Computed values

CsBe4As3 [P4/mmm], +3% uniaxial strain along [001] by GLLB-SC → calculated energy gap 1.14 eV
wurtzite SnC [P63mc] by WC → calculated energy gap 1.07 eV